Simulation summary

rhombohedral Sr₂NCl in R-3m, (0001) in-plane biaxial strain of +1% / CHGNet 0.3.0+D3(BJ) (machine-learned potential) / E(ε) − E(0): 1.235 meV/atom / mean in-plane normal stress in the tension-positive convention: 0.828 GPa
rhombohedral AlScN₂ in R-3m, (11-20) in-plane biaxial strain of -1% / PBE / atomic volume: 9.8 Å^3/atom
monoclinic TiBaO₃ in Pm, (001) in-plane biaxial strain of +0.5% / CHGNet 0.3.0 (machine-learned potential) / E(ε) − E(0): 1.826 meV/atom / mean in-plane normal stress in the tension-positive convention: -0.020 GPa
Ti4PtZn in C2/m / LDA / formation energy: -0.45 eV atom⁻¹
monoclinic Al₈As₅Sb₃ in Cm / PBE / atomic volume: 25.9 Å^3/atom
In₆Se₅S, ultrathin sheet, uniaxial strain ε_xx = -1%, x ∥ shortest lattice vector / r²SCAN / lattice parameter along the a axis: 3.971 Å / b-axis length: 20.89 Å / mean NN distance: 2.616 Å / z_max − z_min of the atomic positions: 5.386 Å / minimum distance from In to its nearest neighbors: 2.538 Å / longest In–X distance (X = first-shell neighbor): 2.798 Å
MoReSe4 in Cm, -2.4% uniaxial strain along [100] / rev-vdW-DF2 / average DOS within approximately ±0.2 eV of the Fermi level: 0.444 states/eV per atom / E(ε) − E(0): 1.887 meV/atom / applied uniaxial stress (σ > 0 for tension): -1.170 GPa
GaAlP2 in P3m1, +3% uniaxial strain along [0001] / LDA / E(ε) − E(0): 9.235 meV/atom / applied uniaxial stress (σ > 0 for tension): 5.010 GPa